First-principles data

a-InGaZnO4 at a low density of 4.75 g/cm³, O atom (bonded to 1 In and 2 Zn; 3.32 Å from the defect) at interstitial H (charge -1; as H on metal; nearest metals In at 1.7 Å, Zn at 3.2 Å, Ga at 3.4 Å, Ga at 3.7 Å and Zn at 3.8 Å) / r2SCAN (remark: not checked against measurements; a learned potential made the glass; usually not the lowest form at this charge; without the cell's charged background, about 0.2 eV higher per unit of positive charge; with the core hole its sign may differ) / initial-state O 1s core-level shift (CLS) from the mean O binding energy in the defect-free film -0.66 eV / initial-state O 1s core-level shift (CLS) from the same atom's binding energy in the pristine structure -0.39 eV